First-principles data

We ran PET-OMAD-S (machine-learned potential) on GeSe (space group P63/mmc) (remark: doubtful: it includes the strain energy of another functional's geometry) and found that its formation energy is -0.17 eV/atom. As measured, GeSe (Pnma) has a formation enthalpy of -50.3 kJ/mol (298.15 K, fluorine combustion calorimetry).
We ran PBE+D3(BJ) on CrBr$_{2}$ (space group #2) (+1% (001) biaxial strain, out-of-plane dimension fixed) and found that its mean distance to the nearest neighbour is 2.523 Å, its shortest distance from Cr to its first shell of neighbours is 2.523 Å and its longest distance from Cr to its first shell of neighbours is 2.533 Å.
When BaSrRuO$_{4}$ (space group #107) (-4.5% (001) biaxial strain, out-of-plane dimension fixed) is calculated with DFT-PBE, the calculated band gap is 0.00 eV.
We ran DFT-PBE on GeSi3O8 (space group Cmmm) (+1.5% biaxial strain in the (010) plane) and found that its lattice constant a is 6.140 Å, its lattice constant b is 6.076 Å, its lattice constant c is 5.577 Å, its density is 4.547 g/cm³, its mean distance to the nearest neighbour is 1.807 Å and its shortest distance from Ge to its first shell of neighbours is 1.896 Å.
When Ba$_{2}$InNbO$_{6}$ (space group #123) (at 6 gigapascals) is calculated with DFT-PBE, the change in volume is -4.069 %.
We ran MACE-MPA-0 (machine-learned potential) on GeHf$_{5}$N$_{8}$ (space group #216) and found that its lowest optical phonon at the zone centre (negative if imaginary) is 40.59 cm⁻¹.
When Li$_{2}$BC$_{2}$ (space group #139) is calculated with PET-OMAD-S (machine-learned potential), the lowest optical phonon at the zone centre (negative if imaginary) is 280.8 cm⁻¹.
When TiMoGe$_{2}$Si$_{2}$ (space group #22) is calculated with DFT-PBE, the density of states within about 0.2 eV of the Fermi level is 0.473 states/eV per atom.
We ran WC on cubic TiH$_{2}$ and found that its density of states within about 0.2 eV of the Fermi level is 0.567 states/eV per atom and its mean Fermi velocity is 1.930 10⁵ m/s.
When Na$_{5}$Cl$_{3}$I$_{2}$ (space group #12) (-0.5% equibiaxial strain in (001)) is calculated with DFT-PBE, the volume is 27.6 Å³/atom.
When Ge$_{3}$Sn (space group #156) is calculated with DFT (LDA), the volume is 24.5 Å³/atom.
When GeSi$_{3}$ (space group #156) is calculated with DFT (LDA), the lowest optical phonon at the zone centre (negative if imaginary) is 66.93 cm⁻¹.
When Ga3V3N8 (space group P-6) is calculated with PET-OMat-S (machine-learned potential), the formation energy is -0.48 eV/atom.
We ran DFT-PBEsol on CuInW$_{2}$O$_{8}$ (space group #3) (remark: doubtful) and found that its electron effective mass is 1.99 m_e.
We ran TPSS on Cu (space group Fm-3m) and found that its density of states within about 0.2 eV of the Fermi level is 0.293 states/eV per atom and its mean Fermi velocity is 11.09 10⁵ m/s.
We ran PET-OMat-S (machine-learned potential) on Cs$_{2}$PbSnBr$_{6}$ (space group #123) and found that its volume is 42.3 Å³/atom.
When AuGaTe$_{2}$ (space group #12) is calculated with PET-MAD-S 1.6 (machine-learned potential) (remark: doubtful: it relaxed to a cell whose proportions differ from the given one's by over 8%), the formation energy is -0.11 eV/atom.
We ran MACE-MPA-0 (machine-learned potential) on Ca$_{2}$HfO$_{4}$ (space group #55) and found that its formation energy is -3.42 eV/atom.
We ran rev-vdW-DF2 on NbWS4 (space group Cm) and found that its volume is 18.4 Å³/atom.
We ran DFT-PBE on Ti$_{2}$NbAlC$_{2}$ (space group #156) (at 3 gigapascals) and found that its change in volume is -1.716 %.
When TaNb$_{3}$N$_{4}$ (space group #25) (uniaxial strain ∥ [010]: -3%) is calculated with DFT-PBE, the calculated smallest direct gap is 0.505 eV.
We ran DFT-PBEsol on MnCo (space group #123) and found that its volume is 10.1 Å³/atom.
We ran hybrid DFT (HSE06) on Pb7Se6Te (space group C2/m) and found that its calculated band gap is 0.75 eV.
We ran DFT (LDA) on Mn$_{2}$Cu$_{3}$ (space group #12) (+3% equibiaxial strain in (001)) and found that its density of states within about 0.2 eV of the Fermi level is 0.764 states/eV per atom, its spin polarisation near the Fermi level is -19.57 % and its largest spin moment on one atom is 3.066 μB.